DFT results

an anatase TiO2 supercell of 24 formula units with 2 Ti replaced by Ga and 1 O vacancy (lowest-energy ordering sampled, stress-free Pm structure) was studied in r²SCAN+rVV10 (remark: not checked against measurements), where its length of the shortest bond to any titanium atom equals 1.776 Å, its maximum displacement d_max of Ti from its ideal site equals 0.24 Å and its length of the shortest bond to any gallium atom equals 1.878 Å.